Computed values

Formula, Case, Method, Remark, 0 K bond dissociation energy [eV]
the gas-phase dissociation GeCl(NH2)2 → Ge(NH2)2 + Cl, -, PBE0-D3(BJ)//ωB97X-D3(BJ), not checked against measurements, 2.14
gas-phase dissociation Ru(cod)(CO)3 → Ru(cod)(CO)2 + CO, "cod: 1,5-cyclooctadiene", PBE0-D3(BJ)//ωB97X-D3(BJ), not checked against measurements, 1.53
gas-phase dissociation NEt3 → CH3CH2N(CH2CH2)CH2CH3 + H, parent molecule: triethylamine, B2GP-PLYP-D3(BJ)//ωB97X-D3(BJ), not checked against measurements, 4.18
gas-phase dissociation InMe3(SMe2) → InMe3 + Me2S, -, PBE0-D3(BJ)//ωB97X-D3(BJ), not checked against measurements, 0.57